First-principles data

1. one HF molecule on free-standing monolayer h-BN with a triangular 16-atom hole (ten B and six N) whose 12 rim atoms are replaced by O, the two faces of the relaxed defect are inequivalent, one labelled upper: RPBE-D3(0) on r2SCAN+rVV10 geometries (remark: r2SCAN+rVV10 missed its lab check on the few such cases measured; partly strain, at r2SCAN+rVV10's lattice constant) activation energy Ea for passing through the sheet, starting from the upper-side physisorption well 0.118 eV